Computed values

Formula; Symmetry; Functional; Shear modulus [GPa]; Young's modulus of elasticity [GPa]; Poisson's ratio; Mass per unit volume [g/cm³]; Bulk modulus (K) [GPa]; Universal anisotropic index
BiGaNi₂Zr₂; I-42d; r2SCAN; 74.4; 187; 0.25; 8.61; 127; 0.04